Calculated properties

Calculations on S incorporated on the N sublattice (next to 6 Nb) in HfTa2Nb3N6 (P-6m2) (1 in 24) with PBEsol yield a substitution energy of 3.17 eV. With PBEsol, we obtain for Bi incorporated on the Cu sublattice in Cu2SnTe3 (Cm) (1 in 10) a substitution energy of 1.40 eV. Calculations on Zn incorporated on the Ga sublattice (next to 1 As and 3 Sb) in In5Ga2As3Sb4 (Cm) (1 in 6) with PET-OMAD-S (machine-learned potential) yield a substitution energy of 0.44 eV. With r2SCAN, we obtain for Cd incorporated on the In sublattice in Pt8In2P (Cmmm) (1 in 6) a substitution energy of 0.79 eV. With MACE-MPA-0 (machine-learned potential), we obtain for Cd incorporated on the Zn sublattice (next to 2 Au, 6 Mg and 2 Zn) in Mg3Au2Zn4 (C2/m) (1 in 16) a substitution energy of 0.33 eV. With MS0, we obtain for Ru substituting for Au in delta-AuSn (P63/mmc) (1 in 16) (remark: doubtful: it includes the strain energy of another functional's geometry) a substitution energy of 0.52 eV. Calculations on Y incorporated on the Zr sublattice in zirconia (Pca2_1) (1 in 8) with PBEsol yield a substitution energy of 2.20 eV. Calculations on In incorporated on the Ge sublattice (site 1 of 3) in La2Ni3AlGe4 (C222) (1 in 12) with PBEsol yield a substitution energy of 0.97 eV. Calculations on Sn incorporated on the In sublattice in Hf10In3Sb3 (P-62m) (1 in 6) with LDA (remark: doubtful: it includes the strain energy of another functional's geometry) yield a substitution energy of -0.60 eV. Calculations on Hf incorporated on the Ta sublattice (4-fold site) in Ta5B2Ge (Fmmm) (1 in 20) with PET-MAD-S 1.6 (machine-learned potential) yield a substitution energy of 0.68 eV. With PBEsol, we obtain for Au incorporated on the Rh sublattice in Y2IrRh (P4/mmm) (1 in 8) a substitution energy of -0.10 eV. Calculations on Ni incorporated on the Pd sublattice (4-fold site) in La2Pd3CuAl4 (P-4m2) (1 in 12) with PET-OMat-S (machine-learned potential) yield a substitution energy of 0.81 eV. Calculations on Pt substituting for Ni in Mn2IrCo2NiGa2 (P-4m2) (1 in 4) with MACE-MPA-0 (machine-learned potential) yield a substitution energy of -0.38 eV. With r2SCAN, we obtain for I incorporated on the Se sublattice (next to 4 Ca) in BaCa2MgSe4 (Cmcm) (1 in 16) a substitution energy of 1.37 eV. Calculations on P incorporated on the Sb sublattice in Ni9Zn2Sb (P4/mmm) (1 in 4) with r2SCAN yield a substitution energy of -0.49 eV. Calculations on Cl incorporated on the S sublattice (4-fold site) in BaCo2S3 (Cmcm) (1 in 12) with PET-OMat-S (machine-learned potential) (remark: doubtful: it relaxed to a cell whose proportions differ from the given one's by over 8%) yield a substitution energy of 0.65 eV. Calculations on Se incorporated on the Te sublattice in beryllium telluride (R-3m) (1 in 26) with rVV10 yield a substitution energy of -0.80 eV. Calculations on Fe substituting for Au in Ni4AuS8 (F-43m) (1 in 4) with vdW-DF-cx (remark: doubtful: it includes the strain energy of another functional's geometry) yield a substitution energy of -2.10 eV. Calculations on Sn substituting for Cd in YbCd (Pm-3m) (1 in 16) with r2SCAN yield a substitution energy of -0.90 eV. With r²SCAN+D3(BJ), we obtain for Si substituting for P in InGaPSb (I212121) (1 in 8) a substitution energy of 1.42 eV. Calculations on Al incorporated on the Si sublattice (next to 9 Si, 4 Ti and 1 W) in Ti3WSi8 (C222) (1 in 16) with r2SCAN yield a substitution energy of 0.01 eV. With HSE06, we obtain for Si incorporated on the As sublattice in In2Ga4As3Sb3 (P31m) (1 in 9) (remark: doubtful: it includes the strain energy of another functional's geometry) a substitution energy of 1.60 eV. With PBEsol, we obtain for W incorporated on the In sublattice in orthorhombic indium monosulfide (1 in 16) a substitution energy of 2.18 eV. With r2SCAN, we obtain for Si incorporated on the Ga sublattice (site 1 of 4) in In4Ga4PSb7 (Pm) (1 in 8) (remark: doubtful) a substitution energy of 1.44 eV.